DFT results

Within GGA-PBEsol, randomly placed interstitial N atoms in Si₂Ti [Fddd] (6.2 defects per 100 lattice sites) is found to have a DOS at EF of 0.38 states/(eV atom). Within RPBE on rescaled r²SCAN geometries, a free-standing 2.12 nm diameter [2-1-10] nanowire of Os [P63/mmc] (69 atoms per repeat) is found to have a DOS at EF of 0.893 states/(eV atom). A free-standing 1.55 nm diameter [111] nanowire of AlRh [Pm3̄m] (modeled as a periodic Al₃₇Rh₃₇ cell of 74 atoms) was studied in r²SCAN (remark: a slightly lower magnetic state may exist), where its DOS at EF equals 0.530 states/(eV atom). Within RPBE on rescaled r²SCAN geometries, a free-standing 1.16 nm thick (100) film of Ir [Fm3̄m] (6-atomic-layer slab, ordered O adsorption on the top side at a coverage of 6.7 × 10¹⁴ atoms/cm²) is found to have a N(EF) per atom of the conductor of 1.16 states/(eV atom). Randomly placed interstitial O atoms in Al₃Zr [I4/mmm] (D0_23 structure, 5.8 defects per 100 lattice sites) was studied in LDA on PBEsol geometries, where its DOS at EF equals 0.31 states/(eV atom). Within r²SCAN, a free-standing 0.54 nm thick (100) film of Cu [Fm3̄m] (3-atomic-layer-thick film) is found to have a DOS at EF of 0.322 states/(eV atom). A free-standing 0.56 nm diameter [100] nanowire of AlNi [Pm3̄m] (modeled as a periodic Al₃Ni₃ cell of 6 atoms) was studied in PBEsol on rescaled r²SCAN geometries (remark: functionals differ widely on its moments; its moments gain little, and may vanish with more k-points), where its DOS at EF equals 0.857 states/(eV atom). Within r²SCAN on rescaled PBEsol geometries, a free-standing 0.93 nm diameter [111] nanowire of Pt [Fm3̄m] (31 atoms in one repeat length) is found to have a DOS at EF of 2.27 states/(eV atom). Within r²SCAN, a free-standing 0.8 nm diameter [100] nanowire of MoSi₂ [I4/mmm] (modeled as a periodic Mo₄Si₈ cell of 12 atoms) (remark: another spin state competes) is found to have a DOS at EF of 0.622 states/(eV atom). Within PBEsol + non-self-consistent spin-orbit coupling on rescaled r²SCAN geometries, a free-standing 1.12 nm thick (10-10) film of MoP [P6̄m2] (non-symmetric slab, 8 layers of atoms, phosphorus-terminated upper face decorated with ordered fluorine adatoms at an areal density of 9.7 nm⁻²) is found to have a N(EF) per atom of the conductor of 0.536 states/(eV atom). Within r²SCAN, a free-standing 1.1 nm thick (100) film of Mo [Im-3m] (7 atomic layers, with 10.1 F atoms/nm² adsorbed in an ordered layer on the top face) (remark: its moments are unsure; a lower magnetic state may have been missed) is found to have a N(EF) per atom of the conductor of 0.726 states/(eV atom). A free-standing 0.55 nm diameter [001] nanowire of SiTi [Pnma] (modeled as a periodic Ti₄Si₄ cell of 8 atoms) was studied in PBEsol on rescaled r²SCAN geometries (remark: a lower magnetic state may have been missed; the density wasn't fully converged), where its DOS at EF equals 1.23 states/(eV atom). A free-standing 1.21 nm thick (100) film of Co [Fm3̄m] (7-atomic-layer-thick film) was studied in r²SCAN on rescaled PBEsol geometries, where its DOS at EF equals 0.654 states/(eV atom). Randomly placed interstitial O atoms in AlCo [Pm3̄m] (2.8 defects per 100 lattice sites) was studied in r²SCAN on PBEsol geometries (remark: the interstitials may not be on their most stable site), where its DOS at EF equals 0.35 states/(eV atom). A free-standing 1.09 nm thick (111) film of RuSi [Pm3̄m] (13-layer slab, Si-terminated on both sides) was studied in PBEsol on rescaled r²SCAN geometries, where its DOS at EF equals 0.184 states/(eV atom). Antisite disorder in IrSi [Pnma] (long-range order parameter 0.50, where 1 is ordered and 0 random) was studied in r²SCAN on PBEsol geometries (remark: the lattice partly rebuilt itself on relaxing; a cell changed shape, which a film might not allow; not fully relaxed), where its DOS at EF equals 0.33 states/(eV atom) and its energy per atom relative to the perfect crystal equals 0.340 eV atom⁻¹. Randomly placed interstitial O atoms in Ti [P6₃/mmc] (6.2 defects per 100 lattice sites) was studied in r²SCAN on PBEsol geometries, where its DOS at EF equals 0.74 states/(eV atom). Randomly placed interstitial C atoms in CuAl2 [I4/mcm] (6.2 per 100 lattice sites) was studied in LDA on PBEsol geometries, where its DOS at EF equals 0.29 states/(eV atom). Within r²SCAN, a free-standing 1.06 nm diameter [100] nanowire of Nb [Im3̄m] (16 atoms in one repeat length) (remark: magnetic here, unlike the bulk, perhaps spuriously; another spin state competes) is found to have a DOS at EF of 0.849 states/(eV atom). Randomly placed Ti atoms on Hf sites in HfN [Fm-3m] (2.9 per 100 lattice sites, or 6% of the Hf sites) was studied in LDA on PBEsol geometries, where its DOS at EF equals 0.31 states/(eV atom). Randomly placed Nb atoms on Si sites in NbSi₂ [P6₂22] (c = 5.8/100 per lattice site, or 9% relative to Si sites only) was studied in r²SCAN on PBEsol geometries, where its DOS at EF equals 0.37 states/(eV atom). Within LDA on PBEsol geometries, randomly placed Zr vacancies in SiZr [Cmcm] (c = 6.2/100 per lattice site, or 12% relative to Zr sites only) is found to have a DOS at EF of 0.44 states/(eV atom). Within GGA-PBEsol, Mo₅Si₃ in the amorphous state (from a melt-quench simulation) (remark: a learned potential made the glass) is found to have a density of states at the Fermi energy N(EF) of 0.65 states/(eV atom) and an energy above the I4/mcm crystal of 0.319 eV/atom. Within PBEsol on rescaled r²SCAN geometries, a free-standing 0.32 nm thick (001) film of RhSi [Pnma] (4 atomic layers, both faces Si-terminated and cut 0.93 Å above the next Rh layer) (remark: the relaxation wasn't fully converged; functionals differ widely on its moments) is found to have a DOS at EF of 1.67 states/(eV atom).